Calculated properties

According to MACE-MPA-0 (machine-learned potential), Mo3Co2Cu3 intermetallic (R32) has a mean atomic volume of 13.3 Å^3/atom.

At the PBEsol level, LaAu2ZnIn intermetallic (P4/nmm) (remark: doubtful) shows a DOS near EF (about ±0.2 eV) of 0.644 states/eV per atom.

According to r²SCAN, the yttrium iridium boride YIr2B2 (Fddd) has a DOS near EF (about ±0.2 eV) of 0.425 states/eV per atom.

At the r²SCAN level, the calcium zirconium tin sulfide Ca2ZrSnS6 (P2_1/c) shows a minimum distance from Zr to its nearest neighbors of 2.545 Å and a longest Zr bond length in the first coordination shell of 2.572 Å.

At the MACE-MPA-0+D3(BJ) (machine-learned potential) level, the calcium zinc oxide CaZn7O8 (P3m1) shows a GH of 30.85 GPa, a Hill-averaged Young's modulus of 85.50 GPa, a C11 of 169.1 GPa, a C12 of 110.0 GPa, a C13 of 97.86 GPa and a C33 of 171.3 GPa.

At the r²SCAN level, VPb intermetallic (P2_13) shows a DOS near EF (about ±0.2 eV) of 0.740 states/eV per atom.

According to HISS+SOC, the lanthanum palladium silicide LaPdSi2 (Cmcm) (+2.25% biaxial strain in the (001) plane, other dimensions held) (remark: doubtful: the k-mesh, or the interpolation on it, may be too coarse) has a DOS near EF (about ±0.2 eV) of 0.327 states/eV per atom.

According to HSE06, YAgSi (P63/mmc) has an E_f of -0.61 eV atom⁻¹.

According to PBEsol, Co4Rh intermetallic (I4/m) has an E_f of 0.06 eV atom⁻¹.

In the lab, PbNb0.5Fe0.5O3 (alloy, rhombohedral perovskite, R3m) shows a density of 8.47 g/cm³ (ceramic, 298 K, X-ray density, X-ray diffraction). At the r²SCAN level, the lead iron niobium oxide Pb2FeNbO6 (Fm-3m) (remark: not the ground state) shows a crystallographic density Dx of 8.558 g cm⁻³, a nearest-neighbor distance averaged over all atoms of 2.157 Å, a length of lattice vector a of 7.998 Å and a ⟨d⟩ from the Nb site to its 6 NNs of 1.986 Å.

At the PBEsol level, Mg2Zn3S2Se3 (Imm2) shows a θD from the mean sound velocity of 281.3 K.

According to PBEsol+DMFT, Fe5Ga7 (I4mm) (on the lattice of Fe5Sn7) has a highest long-lived on-site d-electron moment in the paramagnetic (PM) phase of 2.341 μB and a largest instantaneous d-electron local moment of 2.638 μB.

At the PBEsol+DMFT level, ordered Hf0.5Zr0.5Co2 (P-3m1) shows a highest long-lived on-site d-electron moment in the paramagnetic (PM) phase of 0.322 μB, a largest instantaneous d-electron local moment of 1.502 μB and a quasiparticle mass enhancement factor m*/mb of 1.520.

According to r²SCAN, the scandium lead vanadium oxide ScPb2VO6 (P4/mmm) has an E_f of -2.29 eV atom⁻¹.

At the HSE06 level, the lanthanum gold oxide LaAuO2 (Pnnm) (+1.5% biaxial strain in the (010) plane) shows a longest Au bond length in the first coordination shell of 2.001 Å and an out-of-plane strain normal to (010) of -0.996 %.

According to PBEsol, the barium zirconium nitride Ba2Zr2N5 (P4/mmm) has a DOS near EF (about ±0.2 eV) of 0.663 states/eV per atom, a GH of 38.69 GPa, a Hill-averaged Young's modulus of 103.9 GPa, a C11 of 181.9 GPa, a C12 of 97.19 GPa and a C13 of 77.93 GPa.

According to OFR2, Co4Ni3Pd (P-6m2) has a computed band gap of 0.00 eV.

According to PET-MAD-S 1.6+D3(BJ) (machine-learned potential), C2Cl4N3P (Cmcm) (at 8 GPa) (remark: without LO-TO splitting) has a top zone-centre optical mode of 1573 1/cm.

According to r²SCAN, CoRu5Sn6 intermetallic (C2/m) has a ⟨d⟩ from the Co site to its 10 NNs of 2.742 Å.

At the PBEsol level, TlTe (thallium monotelluride) (I4/mcm) shows a min. optical phonon freq. at Γ (imag. as negative) of 21.42 1/cm.

According to AM05, LiOsCl6 (R-3m) (at 1 GPa) has a mean atomic volume of 26.9 Å^3/atom.

According to r²SCAN, AgLuSrSSe2 (Cmcm) has a CBM effective mass of 0.56 m_0.

According to TM, the calcium palladium arsenide Ca2Pd3As (R-3m) has a DOS near EF (about ±0.2 eV) of 0.459 states/eV per atom.

According to optB88-vdW, Pd4AgGa intermetallic (Cmmm) (remark: doubtful: it includes the strain energy of another functional's geometry) has an E_f of -0.27 eV atom⁻¹.